DFT results

- SnRa2O4 (space group I4/mmm): r²SCAN magnetic moment 0.00 μB/atom